Calculated properties

Al3Te4 (Fd-3m), lattice parameters set to Ga3Te4 values by r²SCAN+D4 => density of states within about 0.4 eV of the Fermi energy 0.270 states/eV per atom
SrSiAs (R3) by DFT (PBEsol) => density of states within about 0.4 eV of the Fermi energy 0.413 states/eV per atom
In3Al3N4P2 (Cm) by vdW-DF-C09 => density of states within about 0.4 eV of the Fermi energy 0.080 states/eV per atom
BaLaAuSi3 (Amm2) by DFT (PBE) => density of states within about 0.4 eV of the Fermi energy 0.488 states/eV per atom
RuIr2NbO8 (Imm2), under +4.5% shear between [100] and [010] by DFT (r2SCAN) => density of states within about 0.4 eV of the Fermi energy 0.390 states/eV per atom
Sr4RhSbO8 (C2/m), +2.25% strain along [010], no Poisson relaxation by DFT (PBEsol) (remark: doubtful) => density of states within about 0.4 eV of the Fermi energy 0.141 states/eV per atom
Mo9PtTiCu (P4mm), lattice parameters set to Mo9PtNiCu values by PW91 => density of states within about 0.4 eV of the Fermi energy 0.873 states/eV per atom
TaNb2Co8Ni (Pmm2) by DFT (r2SCAN) (remark: doubtful) => density of states within about 0.4 eV of the Fermi energy 0.514 states/eV per atom, spin polarisation in the vicinity of the Fermi level -72.44 %